[GGA-PBEsol] As2BaNiPt (I-4m2, no. 119): E_f = -0.67 eV atom⁻¹